Simulation summary

At the GGA-PBEsol level, CuYSe2 in P3m1, No. 156 shows an average phonon linewidth-to-frequency ratio at room temperature from the Boltzmann transport equation with PBEsol of 2.5 %, a κL along the lowest-κL direction (PBEsol, 300 K) of 3.44 W/mK, a PBEsol ratio of κph along the most conductive direction to κph along the least conductive at room temperature of 1.4, a maximum directional κ_lat at room temperature from the phonon BTE with PBEsol force constants of 4.89 W/mK, a mean free path at which the normalised cumulative κph reaches 0.5 at room temperature in PBEsol BTE calculations of 58.9 nm and a directionally averaged isotopically pure lattice thermal conductivity κ_lat at room temperature from the Boltzmann transport equation with the PBEsol functional of 4.43 W/mK. At the GGA-PBEsol level, ZnLaPO in P4/nmm, No. 129 shows an average phonon linewidth-to-frequency ratio at room temperature from the Boltzmann transport equation with PBEsol of 1.9 %, a κL along the lowest-κL direction (PBEsol, 300 K) of 3.72 W/mK, a PBEsol ratio of κph along the most conductive direction to κph along the least conductive at room temperature of 2.8, a maximum directional κ_lat at room temperature from the phonon BTE with PBEsol force constants of 10.50 W/mK, a mean free path at which the normalised cumulative κph reaches 0.5 at room temperature in PBEsol BTE calculations of 29.6 nm and a directionally averaged isotopically pure lattice thermal conductivity κ_lat at room temperature from the Boltzmann transport equation with the PBEsol functional of 8.38 W/mK. According to GGA-PBEsol, hexagonal La2O2S in P-3m1, No. 164 has an average phonon linewidth-to-frequency ratio at room temperature from the Boltzmann transport equation with PBEsol of 1.7 %, a lattice thermal conductivity along the least conductive direction at room temperature (BTE, PBEsol) of 8.74 W/mK, a max/min anisotropy ratio of κ_lat at room temperature from Boltzmann transport calculations using the PBEsol functional of 1.39, a maximum directional κ_lat at room temperature from the phonon BTE with PBEsol force constants of 12.17 W/mK, a mean free path at which the normalised cumulative κph reaches 0.5 at room temperature in PBEsol BTE calculations of 73.7 nm and a directionally averaged isotopically pure lattice thermal conductivity κ_lat at room temperature from the Boltzmann transport equation with the PBEsol functional of 11.04 W/mK. According to GGA-PBEsol, wolframite-type TaScO4 in P2/c, No. 13 has an average phonon linewidth-to-frequency ratio at room temperature from the Boltzmann transport equation with PBEsol of 1.8 %, a κL along the lowest-κL direction (PBEsol, 300 K) of 5.98 W/mK, a PBEsol ratio of κph along the most conductive direction to κph along the least conductive at room temperature of 1.8, a maximum directional κ_lat at room temperature from the phonon BTE with PBEsol force constants of 10.52 W/mK, a mean free path at which the normalised cumulative κph reaches 0.5 at room temperature in PBEsol BTE calculations of 36.0 nm and a directionally averaged isotopically pure lattice thermal conductivity κ_lat at room temperature from the Boltzmann transport equation with the PBEsol functional of 8.38 W/mK. According to GGA-PBEsol, VCu2LiSe4 in P-42m, No. 111 has an average phonon linewidth-to-frequency ratio at room temperature from the Boltzmann transport equation with PBEsol of 2.0 %, a κL along the lowest-κL direction (PBEsol, 300 K) of 2.65 W/mK, a PBEsol ratio of κph along the most conductive direction to κph along the least conductive at room temperature of 2.7, a maximum directional κ_lat at room temperature from the phonon BTE with PBEsol force constants of 7.20 W/mK, a mean free path at which the normalised cumulative κph reaches 0.5 at room temperature in PBEsol BTE calculations of 71.5 nm and a directionally averaged isotopically pure lattice thermal conductivity κ_lat at room temperature from the Boltzmann transport equation with the PBEsol functional of 5.78 W/mK.